DFT results

[HSE06] Ba3Y2Cu2PtO10 (space group C2/m): calculated energy band gap = 3.48 eV
[r2SCAN] LuFe4Al8 (space group I4/mmm, tetragonal): bulk modulus = 122 GPa
[r2SCAN] Y4Ni2Zn3 (space group P2/m): volume per atom = 20.5 Å^3/atom
[r2SCAN] NdCr4Al8 (space group I4/mmm, tetragonal): volume per atom = 16.6 Å^3/atom
[r2SCAN] DyThNi4(111) surface (space group F-43m, cubic), no spin: E_surf = 1.54 J/m2
[r2SCAN] Li5AlCl8 (space group Cmmm, orthorhombic): ε_∞ (r2SCAN) = 2.78
[r2SCAN] Mn2VGe (space group Fm-3m, cubic): theoretical density = 6.98 g/cm³, energy relative to competing phases = 0 meV atom⁻¹, cohesive energy per atom = 4.00 eV per atom, density of states at the Fermi level = 0.25 per eV per atom
[r2SCAN] Sc4SeS3 (space group Cmmm, orthorhombic): theoretical density = 4.00 g/cm³, energy relative to competing phases = 32 meV atom⁻¹, density of states at the Fermi level = 0.46 per eV per atom
[r2SCAN] ThFe4B(11-20) surface (space group P6/mmm, hexagonal): workfunction = 3.71 eV
[r2SCAN] YNi5Ga7(010) surface (space group Imm2, orthorhombic), no spin: E_surf = 1.38 J/m2
[r²SCAN+rVV10] hydrazinium nickel sulfate (space group P-1, triclinic): magnetic moment = 0.00 Bohr magnetons per atom
[r²SCAN+U] V4O7F5 (space group P1, triclinic): G = 40 GPa, elastic modulus (E) = 80 GPa
[r2SCAN] forsterite (dimagnesium silicate): ΔE_f = -3.08 eV per atom [expt.: formation enthalpy = -2174.4 kJ/mol (forsterite, 298 K, assessed for consistency with phase equilibria)]
[HSE06] Ca4OCl6 (space group P63mc, hexagonal): ΔE_f = -2.66 eV per atom
[diffusion Monte Carlo on cohesion (with LDA's fixed nodes)] Sr2BN2F (space group Pnma, orthorhombic): E_coh (DMC) = 5.31 eV per atom
[r2SCAN] lithium scandium oxide (space group P63/mmc, hexagonal): volume per atom = 10.0 Å^3/atom
[r2SCAN] NaHfSe2 (space group P-3m1, trigonal): magnetic moment = 0.00 Bohr magnetons per atom
[r2SCAN] L12 Mn3Ir: largest atom-resolved magnetic moment = 3.74 Bohr magnetons, J_s = 0.78 T, magnitude of the spin polarisation of the Fermi-level density of states = 37 %, min(E_non-FM) − E_FM = -399 meV per magnetic atom [expt.: ordered moment = 2.6 μB (L12 (AuCu3 type), for Mn)]
[r²SCAN+U] B1 manganese monoxide: magnetic moment = 0.00 Bohr magnetons per atom
[r2SCAN] ThRu2Ge2 (space group I4/mmm, tetragonal): magnetic moment = 0.00 Bohr magnetons per atom
[r2SCAN] Er2CoAl3 (space group P63/mmc): theoretical density = 7.18 g/cm³, energy relative to competing phases = -4 meV atom⁻¹, density of states at the Fermi level = 0.47 per eV per atom
[r²SCAN+rVV10] Li4BaAs2 (space group R-3m, rhombohedral): volume per atom = 20.4 Å^3/atom
[HSE06] EuHfF7 (space group P21/m, monoclinic): calculated energy band gap = 5.14 eV
[r2SCAN] MoNiP8 (space group P-31c): magnetic moment = 0.00 Bohr magnetons per atom